DFT results

ordered In0.5Ga0.5S0.5Se0.5 (R3m)
functional: rev-vdW-DF2
remark: doubtful: it includes the strain energy of another functional's geometry
formation energy per atom: -0.56 eV atom⁻¹

TaNb2N3 (P-62m), neutral V_{Ta}, pure-element reservoirs, 36-atom supercell
functional: PET-OMat-S (machine-learned potential)
E_f: 2.87 eV

ordered Hf0.5Zr0.5Se3 (Pm), freestanding sheet, 2-layer slab
functional: PBE+D3(BJ)
average nearest-neighbor distance ⟨dNN⟩: 2.575 Å
distance between the outermost atomic planes: 15.51 Å
average interlayer spacing: 9.244 Å

Bi3SbO2S4, freestanding sheet
functional: SevenNet-l3i5 (machine-learned potential)
mixing energy relative to isostructural Sb2OS2 and Bi2OS2 sheets: -30.29 meV/atom

CSiO4 (P321)
functional: GGA-PBE
cell volume per atom: 11.6 Å³/atom

TaWMo2N4 (P3m1)
functional: GGA-PBEsol
mean density of states in a window of roughly ±0.4 eV centred on EF: 0.319 states/eV per atom

SnGe2S5O (P1)
functional: GGA-PBEsol
mixing enthalpy with respect to C2 SnGe2O6 and C2 SnGe2S6: 17.30 meV/atom

SrFe2As2 (I4/mmm), (100) facet, 4.0 Å thick layer
functional: r²SCAN
remark: doubtful
electron affinity: 4.34 eV